First-principles data

* BaIr2SnSb in P21/m: DFT (r2SCAN) permittivity at 633 nm (ε1) -3.5, permittivity at 633 nm (ε2) 16
* tetragonal Ag4CuMg5 in P4/mmm: DFT (r2SCAN) permittivity at 633 nm (ε1) -13, permittivity at 633 nm (ε2) 21